Within hybrid DFT (HSE06), Ag_{Ge} in argutite (GeO₂) (charge -1, spin 1, about D2h symmetry, nucleus: Ge with 6 O at 1.82 to 1.92 Å, 3.46 Å from the atom with the most spin, mean of 4 alike) is found to have a germanium-73 quadrupole coupling constant (QCC) of 30.4 MHz, an EFG asymmetry (Vxx − Vyy)/Vzz of 0.48, a net spin within the atom's Voronoi cell of 0.002 electrons, an atomic p spin population ρp (PAW sphere) of 0.001 electrons and a Nd↑ − Nd↓ in the atom's PAW sphere of 0.001 electrons.